Calculated properties

β-Si3N4(0001) with 6.0 × 10¹⁴ F/cm² and 6.0 × 10¹⁴ NH/cm², etch step (*N)SiF3 + HF(g) → *NH + SiF4(g) (HF breaking the last Si-N back bond; once the site has reacted with 2 HF), lateral cell size: 1.50 nm² | HSE06-D3(BJ)//r²SCAN+rVV10 (remark: one edge is a state of the slab's back) | computed electronic gap of the starting thin slab model, counting surface states: 4.99 eV | E_HOMO − E_vac of the slab before reaction: -7.04 eV | slab conduction band minimum (CBM) including surface states, relative to vacuum, before reaction: -2.06 eV | computed thin-slab band gap including surface states after the reaction step and removal of any gaseous product: 5.03 eV | highest occupied orbital energy ε_HOMO of the slab relative to E_vac (post-step, any volatile product removed): -6.73 eV | position of the slab's lowest empty electronic level after the step and loss of any gaseous product (vacuum level set to zero): -1.70 eV
AlN(0001) with F:Al(top) = 3:4, etch step *AlF + HCl(g) → *AlF-Cl + H (on 1 N), where Cl is shared with Al (HCl splitting its H-Cl bond), at a site with one Al that starts bonded to F at 1.67, N at 1.91, N at 1.93 and N at 1.93 Å, 1.00 nm² cell | HSE06-D3(BJ)//r²SCAN+rVV10 (remark: one edge is a state of the slab's back; the polar slab has an unscreened field) | computed electronic gap of the starting thin slab model, counting surface states: 3.94 eV | E_HOMO − E_vac of the slab before reaction: -9.04 eV | slab conduction band minimum (CBM) including surface states, relative to vacuum, before reaction: -5.10 eV
hydrogen-terminated Si(001)-2×1 surface, neutral Sb atom on Si's site, computational cell spanning 2.36 nm^2 | HSE06-D3(BJ)//r²SCAN+rVV10 (remark: a state is metallic, and so sensitive to the k-mesh; its electronic state is in doubt; its k-points omit Γ, so the gap may be too wide) | computed gap of the thin slab with its surface states (with Sb in the ninth atomic layer): 0.06 eV
(101) surface of α-cristobalite SiO2 with 4.9 chlorine atoms per square nanometer, etch step (*O)SiCl3 + HF(g) → *OH + SiCl3F(g) (HF breaking the last Si-O back bond; once the site has reacted with 2 HCl), lateral cell size: 1.63 nm² | HSE06-D3(BJ)//r²SCAN+rVV10 | computed electronic gap of the starting thin slab model, counting surface states: 7.47 eV | E_HOMO − E_vac of the slab before reaction: -8.94 eV | slab conduction band minimum (CBM) including surface states, relative to vacuum, before reaction: -1.47 eV | computed HOMO–LUMO gap of the thin slab at the transition state, including surface states: 5.99 eV | computed thin-slab band gap including surface states after the reaction step and removal of any gaseous product: 7.68 eV | highest occupied orbital energy ε_HOMO of the slab relative to E_vac (post-step, any volatile product removed): -9.23 eV
Si(111), with one H on each top Si atom, etch step (*Si)2SiBr2 → the surface without it + SiBr2(g) (SiBr2 leaving; once the site has reacted with 1 HBr), 1.15 nm² cell | r²SCAN+rVV10 (remark: its k-points omit Γ, so the gap may be too wide) | computed electronic gap of the starting thin slab model, counting surface states: 1.48 eV | computed thin-slab band gap including surface states after the reaction step and removal of any gaseous product: 0.76 eV
hydroxylated α-Al2O3(0001) with 15.3 bridging OH per nm², reaction O-H* + InCp → O-In* + CpH (first ligand exchange), computational cell spanning 1.37 nm^2 | r²SCAN+rVV10 | computed thin-slab band gap including surface states after the reaction and removal of any gaseous product: 3.82 eV
Si0.5Ge0.5(100)-(2×1), with one Cl on each dimer atom, etch step (*Si)SiCl3 + *Ge-Cl → *Si-*Ge + SiCl4(g), where the two that stay were already bonded before the step (SiCl4 leaving, with a neighbour's Cl; once the site has reacted with 2 Cl2), at the Si that starts bonded to Cl at 2.05, Cl at 2.05, Cl at 2.06 and Si at 2.46 Å, whose 2.46 Å bond breaks, 1.22 nm² cell | HSE06-D3(BJ)//r²SCAN+rVV10 (remark: includes the strain of a crowded layer; its k-points omit Γ, so the gap may be too wide; may include the relief of strain in an etched pit; one random arrangement of the alloy) | computed thin-slab band gap including surface states after the reaction step and removal of any gaseous product: 1.69 eV | highest occupied orbital energy ε_HOMO of the slab relative to E_vac (post-step, any volatile product removed): -6.56 eV | position of the slab's lowest empty electronic level after the step and loss of any gaseous product (vacuum level set to zero): -4.87 eV
OH-covered a-InGaZnO4 with 6.9 OH sites per nm², reaction OH* + NH3 → NH2* + H2O (surface group's replacement), computational cell spanning 1.16 nm^2 | HSE06-D3(BJ)//r²SCAN+rVV10 (remark: one patch of a glass that a learned potential made) | computed E_gap (thin slab, incl. surface states, before reaction): 3.01 eV | E_HOMO − E_vac of the slab before the reaction step: -6.69 eV | lowest unoccupied orbital energy of the unreacted slab on the vacuum scale: -3.68 eV | computed thin-slab band gap including surface states after the reaction and removal of any gaseous product: 3.00 eV | highest occupied orbital energy E_HOMO of the reacted slab (vacuum level at zero, any gaseous product desorbed): -6.38 eV | slab ε_LUMO referenced to the vacuum level (after the step, any evolved gas removed): -3.38 eV